r2SCAN+rVV10 predicts that the etch step (*O)2HfF2 + HF(g) → (*O)HfF3 + *OH (HF breaking the Hf-O back bond; once the site has reacted with 1 HF; Hf in place of the reacting Si atom; the site also has a dative bond to *OH) on α-cristobalite SiO2(101) with 4.9 single silanols per nm² (1.63 nm² cell) (remark: the saddle covers only part of the step; charges from the smooth valence density) has a QTAIM charge of the reacting Hf atom in the transition state of 2.74 e, a QTAIM charge of the reacting O atom in the transition state of -1.47 e, a QTAIM charge of the reacting F atom in the transition state of -0.75 e and a QTAIM charge of the reacting H atom in the transition state of 0.70 e.

r2SCAN+rVV10 gives the reaction Si(nPr)(OMe)3 → Si(nPr)(OMe)2* + OMe* (with further changes of bonds; Si(nPr)(OMe)3 = trimethoxy(propyl)silane) on amorphous HfO2 with 6.7 OH per nm² (1.19 nm² cell) (remark: one patch of a glass that a learned potential made) a q$_{Bader}$ of the reacting Hf atom at the transition state of 2.75 e and a q$_{Bader}$ of the reacting Si atom at the transition state of 3.19 e.